With r2SCAN+D3(BJ), we obtain for triclinic C2BrNO in #2 (under 3 GPa pressure) an atomic volume of 15.4 Å^3/atom. Calculations on Ag8Al in I4/mmm (-3% biaxial strain in the (110) plane) with DFT-PBEsol yield an atomic volume of 16.2 Å^3/atom.